Simulation summary

MACE-MPA-0 (machine-learned potential) gives NiSeS (space group P2$_{1}$3) a ΔH$_{f}$ of -0.22 eV/atom.
PET-OMat-S (machine-learned potential) gives Mn2 N1 P1 Y1 (space group Cmcm) a ΔH$_{f}$ of -1.06 eV/atom.
DFT-LDA gives ordered Ba$_{0.5}$Ca$_{0.5}$As (space group P-6m2) (remark: doubtful: it includes the strain energy of another functional's geometry) a ΔH$_{f}$ of -1.08 eV/atom.
HSE06 hybrid DFT gives Li$_{4}$Y$_{3}$LuPt$_{4}$Ge$_{4}$ (space group P-43m) a ΔH$_{f}$ of -0.97 eV/atom.